First-principles data

Task: estimate the r²SCAN result for the (010) surface of RbAg2Cl3 in Immm (8.2 Å film).
Answer: ionization potential 5.9 eV

Task: estimate the EV93 result for a (11-20)-oriented Mg2Zn3SSe4 surface in R3m (slab thickness = 6.0 Å).
Answer: ionization potential 5.5 eV